First-principles data

Ar at the Σ13 (431)[-111] STGB in bcc Mo, most stable site, solute coverage of 1 atom per 1.01 nm² by DFT-r2SCAN => shortest Ar–Mo interatomic distance involving the solute 2.56 Å, net atomic charge of the Ar solute (Bader) -0.22 e, Ar solute Voronoi volume 19.2 Å³